Computed values

BEEF-vdW predicts that ordered In0.5Al0.5P0.25As0.75 [R3m] has a ΔH_f of -0.33 eV atom⁻¹.
DFT-PBEsol predicts that LiLuPtSn [F-43m] has a total (electronic + ionic) dielectric constant of 24.9.
r²SCAN+rVV10 predicts that CoZnSn2O6 [R3] has an atomic volume of 11.3 Å³ per atom.
hybrid DFT (HSE06) predicts that CaAuMnSi2 [I-4m2] has an electronic density of states near the Fermi level (within about 0.2 eV) of 0.195 states/eV per atom, a spin polarization around the Fermi energy of 20.54 %, a Hill shear modulus of 50.49 GPa, a polycrystalline Young's modulus (Hill) of 126.8 GPa, a stiffness matrix element C11 of 157.2 GPa and a stiffness matrix element C12 of 34.40 GPa.
DFT-PBEsol predicts that LaCu2Ag3 [P6/mmm] (on the lattice of LaPt2Ag3) has an intrinsic resistivity at 300 K of 24.9 micro-ohm cm.
hybrid DFT (HSE06) gives Cs2PtH6 [Fm-3m] a calculated minimum direct energy gap of 4.913 eV.
PBE0-1/3 gives Hg3ZnTe4 [Pm] (-2.4% uniaxial strain along [100]) a calculated minimum direct energy gap of 1.629 eV.
DFT (r2SCAN) predicts that SrMg2H6 [P-31m] ((11-20) in-plane biaxial strain of -2.25%, no out-of-plane cell relaxation) has an E_strained − E_unstrained of 3.903 meV atom⁻¹ and an average in-plane normal stress (+ tensile, − compressive) of -2.232 GPa.
DFT (r2SCAN) predicts that CaHfPt2Al [I-4m2] has a ΔH_f of -1.03 eV atom⁻¹.
HISS gives Pt6MgAl [Fm-3m] an electronic density of states near the Fermi level (within about 0.4 eV) of 0.483 states/eV per atom, a Hill shear modulus of 101.1 GPa, a polycrystalline Young's modulus (Hill) of 265.5 GPa, a max. Γ phonon freq. (computed cell) of 290.9 cm-1, a ΔE_mix vs. I4/mcm Pt3Al and I4/mcm Pt3Mg of -10.12 meV atom⁻¹ and a Voigt-Reuss-Hill Poisson ratio ν_VRH of 0.314.
DFT (r2SCAN) gives Mg2CoSn [P6_3/mmc] (uniaxial strain ε = -2% along [11-20]) an a-axis lattice constant of 4.403 Å, a lattice constant c of 8.686 Å, a crystal density of 5.234 g/cm³, a ⟨d_NN⟩ of 2.677 Å, a min. Co–1NN distance of 2.514 Å and a maximum first-shell bond length around cobalt of 3.004 Å.
ωB97X predicts that Al3P2As [P3m1] (+1.5% biaxial strain in the (0001) plane) has a calculated minimum direct energy gap of 7.567 eV.
MACE-MPA-0 (machine-learned potential) predicts that BaAuZn2Ga [Imm2] (remark: without LO-TO splitting) has a highest-frequency Γ mode without LO–TO splitting of 147 cm-1.
WC predicts that ordered Cs0.25Rb1.75Te [Pm] has a calculated bandgap energy of 1.68 eV.
In the lab, BeSe (zincblende, F-43m) shows a smallest direct gap of 5.5 eV (direct gap at zone centre). r²SCAN0 gives beryllium selenide [P4_2/mnm] a calculated minimum direct energy gap of 5.295 eV.
r²SCAN+D3(BJ)-ATM gives Zr4AlB7 [P-6m2] a ΔH_f of -0.86 eV atom⁻¹.